Simulation summary

## monoclinic Ba4Ag2O in P21/m
PBEsol results
E_form: -0.85 eV/atom

## trigonal AlPSiS in P3m1
r2SCAN+D3(BJ) results
E_form: -0.62 eV/atom